DFT results

According to rev-vdW-DF2//r2SCAN+rVV10, the reaction OH(surface) + HCl(g) → Cl(surface) + H2O(g) on (0001) surface of GaN, three quarters of its topmost gallium atoms capped by OH and the remainder by H₂O, after exchanging 5.7 OH per square nanometer for chlorine (periodic surface cell, 1.05 nm² in area) (remark: not checked against measurements; a rebuilt layer, which a real surface needn't reach; the polar slab has an unscreened field; the starting surface has a lower form) has a mean reaction energy (from zero up to this coverage) of -0.42 eV and a mean reaction energy (from 2.9 per nm² up to this coverage) of -0.31 eV.

According to r2SCAN+rVV10, the reaction O(surface) + F2(g) → 2 F(surface) + 1/2 O2(g) on initially bare wurtzite ZnO(101̄0) with 0.7 × 10¹⁴ O cm⁻² each replaced by 2 F (periodic surface cell, 1.34 nm² in area) (remark: not checked against measurements) has a mean reaction energy (from zero up to this coverage) of -4.84 eV.

At the r2SCAN+rVV10 level, the reaction N(surface) + 3/2 F2(g) → 3 F(surface) + 1/2 N2(g) on initially bare TiN(100), after replacing 5.6 N per nm² by 3 F each (0.71 nm² cell) (remark: not checked against measurements; a rebuilt layer, which a real surface needn't reach) shows a mean reaction energy (from zero up to this coverage) of -11.27 eV.

At the rev-vdW-DF2//r2SCAN+rVV10 level, the reaction H(g) → H(surface) on H/Cu(100) with 23.7 H atoms nm⁻² adsorbed on the originally clean surface (periodic surface cell, 1.01 nm² in area) (remark: r2SCAN+rVV10 missed its lab check; a rebuilt layer, which a real surface needn't reach) shows a mean reaction energy (from zero up to this coverage) of -2.38 eV.

At the r2SCAN+rVV10 level, the reaction O(surface) + 1/2 S2(g) → S(surface) + 1/2 O2(g) on rearranged form of bare monoclinic HfO2(001), after replacing 5.7 O per nm² by S (periodic surface cell, 1.05 nm² in area) (remark: not checked against measurements; a rebuilt layer, which a real surface needn't reach) shows a mean reaction energy (from zero up to this coverage) of 1.59 eV.

At the rev-vdW-DF2//r2SCAN+rVV10 level, the reaction O(surface) + 1/2 S2(g) → S(surface) + 1/2 O2(g) on initially bare anatase TiO2(101), after replacing 2.6 O per nm² by S (periodic surface cell, 1.16 nm² in area) (remark: not checked against measurements) shows a mean reaction energy (from zero up to this coverage) of 1.87 eV.

At the RPBE//r2SCAN+rVV10 level, the reaction HCl(g) → HCl(surface, split or whole) on AlN(10-10), with one NH2 on each top Al and one H on each top N, after adsorbing 6.5 HCl per nm² (periodic surface cell, 0.93 nm² in area) (remark: not checked against measurements) shows a mean reaction energy (from zero up to this coverage) of -1.01 eV and a mean reaction energy (from 4.3 per nm² up to this coverage) of -1.39 eV.

At the rev-vdW-DF2//r2SCAN+rVV10 level, the reaction 1/2 O2(g) → O(surface) on Cl-passivated Si₀.₅Ge₀.₅(100)-2×1 (1 Cl/dimer atom) at an added O coverage of 0.8 atoms nm⁻² (periodic surface cell, 1.23 nm² in area) (remark: r2SCAN+rVV10 missed its lab check on metals; a rebuilt layer, which a real surface needn't reach; one random arrangement of the alloy) shows a mean reaction energy (from zero up to this coverage) of -3.51 eV.

According to r2SCAN+rVV10, the reaction H(g) → H(surface) on initially bare Ir(111), after adsorbing 5.2 H per nm² (0.76 nm² cell) (remark: this method missed its lab check) has a mean reaction energy (from zero up to this coverage) of -2.94 eV.

According to r2SCAN+rVV10, the reaction I(g) → I(surface) on initially bare Al(110), after adsorbing 8.9 I per nm² (0.90 nm² cell) (remark: this method missed its lab check; a rebuilt layer, which a real surface needn't reach) has a mean reaction energy (from zero up to this coverage) of -2.58 eV.

According to rev-vdW-DF2//r2SCAN+rVV10, the reaction HF(g) → HF(surface, split or whole) on F-containing amorphous Al₂O₃ (restructured, HF uptake of 0.9 molecules nm⁻²) (periodic surface cell, 1.11 nm² in area) (remark: not checked against measurements; a rebuilt layer, which a real surface needn't reach; one patch of a glass that a learned potential made) has a mean reaction energy (from zero up to this coverage) of -1.53 eV.

According to r2SCAN+rVV10, the reaction HF(g) → HF(surface, split or whole) on 4H-SiC(0001), with one H on each top Si atom, after adsorbing 2.0 HF per nm² (periodic surface cell, 0.98 nm² in area) (remark: this method missed its lab check on metals; a rebuilt layer, which a real surface needn't reach; on the hexagonally stacked one of this polytype's two terraces) has a mean reaction energy (from zero up to this coverage) of -1.00 eV and a mean reaction energy (from 1.0 per nm² up to this coverage) of -1.98 eV.

According to (RPA+rSE)@PBEsol//r2SCAN+rVV10, the reaction O(surface) + H2S(g) → S(surface) + H2O(g) on initially bare bixbyite In2O3(111), after replacing 6.8 O per nm² by S (1.78 nm² cell) (remark: not checked against measurements) has a mean reaction energy (from zero up to this coverage) of -0.55 eV.

According to RPBE//r2SCAN+rVV10, the reaction OH(surface) + HF(g) → F(surface) + H2O(g) on restructured hydroxylated hexagonal La₂O₃(0001) carrying OH, following ligand exchange of 2.5 OH nm⁻² for F (periodic surface cell, 1.20 nm² in area) (remark: not checked against measurements) has a mean reaction energy (from zero up to this coverage) of -0.94 eV and a mean reaction energy (from 0.8 per nm² up to this coverage) of -0.92 eV.

At the r2SCAN+rVV10 level, the reaction N(surface) + 3 HCl(g) → 3 Cl(surface) + NH3(g) on initially clean β-Si₃N₄(101̄0) with 1.5 N/nm² replaced by Cl (3 Cl per N) (periodic surface cell, 1.32 nm² in area) (remark: not checked against measurements; a rebuilt layer, which a real surface needn't reach) shows a mean reaction energy (from zero up to this coverage) of -5.80 eV and a mean reaction energy (from 0.8 per nm² up to this coverage) of -4.33 eV.

At the rev-vdW-DF2//r2SCAN+rVV10 level, the reaction HF(g) → HF(surface, split or whole) on fluorinated (110) face of rutile-phase SnO₂ with, per square nanometer, 4.7 terminal and 4.7 bridging fluorine atoms and an additional 4.7 adsorbed HF (periodic surface cell, 1.29 nm² in area) (remark: not checked against measurements; a rebuilt layer, which a real surface needn't reach; sensitive to the slab's thickness) shows a mean reaction energy (from zero up to this coverage) of -0.47 eV and a mean reaction energy (from 3.1 per nm² up to this coverage) of -0.45 eV.

According to r2SCAN+rVV10, the reaction H(surface) + 1/2 Br2(g) → Br(surface) + 1/2 H2(g) on Br-exchanged Si(110):H (one H per top Si atom) with 0.8 H per nm² converted to Br (periodic surface cell, 1.25 nm² in area) (remark: this method missed its lab check on metals) has a mean reaction energy (from zero up to this coverage) of -1.41 eV.

At the HSE06//r2SCAN+rVV10 level, the reaction HBr(g) → HBr(surface, split or whole) on HBr-adsorbed α-quartz SiO₂(0001) (4.9 molecules/nm², initially bare with Si–O–Si termination) (periodic surface cell, 1.44 nm² in area) (remark: not checked against measurements; a rebuilt layer, which a real surface needn't reach) shows a mean reaction energy (from zero up to this coverage) of -0.45 eV and a mean reaction energy (from 3.5 per nm² up to this coverage) of -0.43 eV.

According to r2SCAN+rVV10, the reaction OH(surface) + 1/2 Br2(g) → Br(surface) + 1/2 O2(g) + 1/2 H2(g) on InGaZnO₄ (amorphous, OH-terminated, rearranged) with Br substituted for OH at an areal density of 0.9 nm⁻² (periodic surface cell, 1.16 nm² in area) (remark: not checked against measurements; one patch of a glass that a learned potential made) has a mean reaction energy (from zero up to this coverage) of 0.88 eV.

At the RPBE//r2SCAN+rVV10 level, the reaction 1/2 O2(g) → O(surface) on O/Ru(0001) with 7.9 O atoms nm⁻² adsorbed on the originally clean surface (periodic surface cell, 0.76 nm² in area) (remark: r2SCAN+rVV10 missed its lab check) shows a mean reaction energy (from zero up to this coverage) of -2.28 eV and a mean reaction energy (from 5.3 per nm² up to this coverage) of -1.94 eV.

At the r2SCAN+rVV10 level, the reaction HCl(g) → Cl(surface) + 1/2 H2(g) on Mo(110), with half a layer of O in threefold hollows (2×1), after adsorbing 7.2 Cl per nm² (1.12 nm² cell) (remark: this method missed its lab check; a rebuilt layer, which a real surface needn't reach) shows a mean reaction energy (from zero up to this coverage) of -1.21 eV.

According to rev-vdW-DF2//r2SCAN+rVV10, the reaction HCl(g) → Cl(surface) + 1/2 H2(g) on clean RuAl(110) surface after uptake of 4.0 Cl atoms/nm² (periodic surface cell, 1.00 nm² in area) (remark: r2SCAN+rVV10 missed its lab check; r2SCAN+rVV10's magnetism here may be an artefact) has a mean reaction energy (from zero up to this coverage) of -1.41 eV.